PtRuAl2 (space group Fm-3m, #225) by PBEsol → ΔH_f -0.9 eV atom⁻¹
CdPbSeTe (space group P3m1, #156) by LDA (remark: doubtful: it includes the strain energy of another functional's geometry) → ΔH_f -0.3 eV atom⁻¹
BaZn4La (space group F-43m, #216) by LAK → ΔH_f -0.2 eV atom⁻¹
GaAlB2P4 (space group Amm2, #38) by vdW-DF2 → ΔH_f -0.3 eV atom⁻¹
LaZr3N4 (space group Pm-3m) by r2SCAN → ΔH_f -1.6 eV atom⁻¹
Cd6TeS5 (space group Cm) by LDA (remark: doubtful: it includes the strain energy of another functional's geometry) → ΔH_f -0.5 eV atom⁻¹
RhPtAs (space group F-43m, #216) by vdW-DF2 (remark: doubtful: it includes the strain energy of another functional's geometry) → ΔH_f 0.2 eV atom⁻¹
AuGaI4 (space group I-4, #82) by MACE-MPA-0 (machine-learned potential) (remark: doubtful: it relaxed to a cell whose proportions differ from the given one's by over 8%) → ΔH_f -0.5 eV atom⁻¹
Y3Zn2Al (space group P4/mmm, #123) by GAM → ΔH_f -0.3 eV atom⁻¹
MoNi2Cu (space group P4/mmm) by PBEsol → ΔH_f 0.0 eV atom⁻¹
TaMo3S4Se4 (space group P3m1) by HSE06+D3(BJ) → ΔH_f -0.9 eV atom⁻¹
Co2TaSi2 (space group I4/mmm, #139) by AM05 → ΔH_f -0.6 eV atom⁻¹
Al3N2As (space group P6_3mc, #186) by LDA → ΔH_f -0.9 eV atom⁻¹
Ag2ZnSiS4 (space group Pmn21) by r²SCAN+D4 (remark: doubtful: it includes the strain energy of another functional's geometry) → ΔH_f -0.7 eV atom⁻¹
CaBe3 (space group P6_3/mmc, #194) by LDA (remark: doubtful: it includes the strain energy of another functional's geometry) → ΔH_f 0.3 eV atom⁻¹
V3S2Se4 (space group P-3m1) by r²SCAN+D3(BJ) → ΔH_f -0.9 eV atom⁻¹
NbTi5C6 (space group P-3m1) by PET-OMAD-S (machine-learned potential) → ΔH_f -0.9 eV atom⁻¹
ZrSn2S5Se (space group P3m1, #156) by HSE06+D3(BJ) → ΔH_f -1.0 eV atom⁻¹
Mn7S3Te4 (space group Imm2, #44) by r2SCAN (remark: not the ground state) → ΔH_f -0.7 eV atom⁻¹
MoW2N3 (space group R32, #155) by PBEsol → ΔH_f -0.4 eV atom⁻¹
Ag2SnH6 (space group P-3m1) by PBEsol → ΔH_f 0.4 eV atom⁻¹
Ba2OS (space group R-3m) by LDA (remark: doubtful: it includes the strain energy of another functional's geometry) → ΔH_f -2.4 eV atom⁻¹
Ba2MgInAl6 (space group C222, #21) by PBEsol → ΔH_f -0.2 eV atom⁻¹
Nb2Ru5Ir (space group Amm2) by r²SCAN+D3(BJ)-ATM → ΔH_f -0.2 eV atom⁻¹